V6RuRh5 in P2/m was studied in r2SCAN meta-GGA, where its magnetization M equals 0.00 μB per atom.

Within r2SCAN meta-GGA, FeNiIr2 in P4/mmm, tetragonal is found to have a magnetization M of 0.00 μB per atom.

Within r2SCAN meta-GGA, Cu2FeInSe4 in I-42m, tetragonal is found to have a magnetization M of 0.00 μB per atom.

Within r2SCAN meta-GGA, Fe2NbGa in P4/mmm, tetragonal is found to have a magnetization M of 0.00 μB per atom.

Within r²SCAN+U+rVV10, RbMoBr3Cl3 in Cm is found to have a magnetization M of 0.12 μB per atom.

K2LiPuBr6 in P2_1/c, monoclinic was studied in r²SCAN+rVV10, where its magnetization M equals 0.50 μB per atom.

AlCrS3 in Cmc2_1, orthorhombic was studied in r²SCAN+rVV10, where its magnetization M equals 0.60 μB per atom.

CrTi2F9 in C2, monoclinic was studied in r²SCAN+U, where its magnetization M equals 0.08 μB per atom.

Within r2SCAN meta-GGA, Ni8RuSe8 in Fm-3m, cubic is found to have a magnetization M of 0.03 μB per atom.

Cu2VBr6 in C2/c was studied in r²SCAN+U+rVV10, where its magnetization M equals 0.11 μB per atom.

Sr3Fe2RhO9 in P-3m1, trigonal was studied in r²SCAN+U, where its magnetization M equals 0.00 μB per atom.

AlCrNbO6 in P4_2nm, tetragonal was studied in r²SCAN+U, where its magnetization M equals 0.22 μB per atom.

Within r²SCAN+U, Np2BrF6 in C2/m, monoclinic is found to have a magnetization M of 0.78 μB per atom.

Within r2SCAN meta-GGA, EuAlTaO5 in C2/c is found to have a magnetization M of 0.88 μB per atom.

Fe2RhAu in P4/mmm was studied in r2SCAN meta-GGA, where its magnetization M equals 1.80 μB per atom.

Within r²SCAN+U, Tl2CdVF6 in Fm-3m is found to have a magnetization M of 0.30 μB per atom.

WNi4Pd3 in I4/mmm, tetragonal was studied in r2SCAN meta-GGA, where its magnetization M equals 0.00 μB per atom.

Zr5Ga2Si in I4/mcm, tetragonal was studied in r2SCAN meta-GGA, where its magnetization M equals 0.43 μB per atom.

Fe2Pd5Pt5 in C2/m, monoclinic was studied in r2SCAN meta-GGA, where its magnetization M equals 0.86 μB per atom.

Fe3Ni5 in Cmmm, orthorhombic was studied in r2SCAN meta-GGA, where its magnetization M equals 1.55 μB per atom.

Within r2SCAN meta-GGA, MnPd3In2 in P4/mmm, tetragonal is found to have a magnetization M of 0.00 μB per atom.

FeIr7 in Fm-3m, cubic was studied in r2SCAN meta-GGA, where its magnetization M equals 0.00 μB per atom.

C18H20CuN2O10S2 in P-1, triclinic was studied in r²SCAN+rVV10, where its magnetization M equals 0.02 μB per atom.

Sc2Ni3Ru in P6_3/mmc, hexagonal was studied in r2SCAN meta-GGA, where its magnetization M equals 0.08 μB per atom.